Computed values

adlayer of atomic N on Al/Cu-terminated η2-CuAl(001) (axes b < c < a), 1.23 nm² surface supercell
functional: r²SCAN+rVV10//rev-vdW-DF2
remark: not checked against measurements; the surface itself rearranges; at best metastable in rev-vdW-DF2
average formation energy per adsorbate at a coverage of 11.4 nm⁻², relative to gas-phase N₂: -0.66 eV
average formation energy per adsorbate at a coverage of 12.2 nm⁻², relative to gas-phase N₂: -0.52 eV